{"formula": "polar orthorhombic hafnia", "sg": "Pca2_1, no. 29", "case": "N atom occupying an O lattice site adjacent to a Si atom occupying a Hf lattice site (N_O–Si_Hf), charge +3, at a 3-fold site of O, C1 symmetry", "xc": "r2SCAN", "interatomic distance d_N–O from the defect N, averaged over 2 adjacent O atoms [Å]": 1.467, "interatomic distance d_Si–O from the defect Si, averaged over 2 adjacent O atoms [Å]": 1.707, "total magnetic moment (spin contribution) [Bohr magnetons]": 0}